| crystal | case | method | remark | mean per-bond change in bond vector at large distances from the dopants [Å] |
|---|---|---|---|---|
| a free-standing (001) film of 6 cation layers cut from monoclinic (P21/c) HfO2 | 2×1 cell, bare, doped with 2 N for O and 1 O vacancy per 53 Å² cell, dopants in the middle layers | r²SCAN+rVV10 | not checked against measurements | 0.04 |